Computed values

Crystal	Space group	Case	Theory	Remark	Result
Ni-Al compound Ni₅Al₃	Cmmm, no. 65	point defect Cl_Ni, the 4e Ni site, with the a axis shorter than b	r²SCAN + defect scattering theory	not checked against measurements	isotropic average of the dilute-limit defect resistivity per at.% 44.7 μΩ cm per at.%; Δρ0,a/c in the dilute limit 35.3 μΩ cm per at.%; specific residual resistivity along the b axis (dilute limit) 63.0 μΩ cm per at.%; out-of-plane (c-axis) residual resistivity per at.%, dilute limit 35.8 μΩ cm per at.%
polar Pca2₁ phase of ZrO₂ with 3.12 cat.% Sr and 6.25 cat.% Ta	-	stress-free, one quasi-random Zr29Ta2SrO64 cell	DFT-r2SCAN	-	mean static relative permittivity at constant strain 26.7; εa at fixed strain (static, long axis) 22.6; constant-strain static dielectric constant, b-axis component 29.4; clamped static relative permittivity along the polar axis c 28.1